rev-vdW-DF2 gives BSe (R-3m) (+1.6% biaxial strain in the (0001) plane, other dimensions held) (remark: doubtful: a control may not isolate what it is meant to, or may not be quite as described; without LO-TO splitting) an ω_max(Γ) of 1023 1/cm.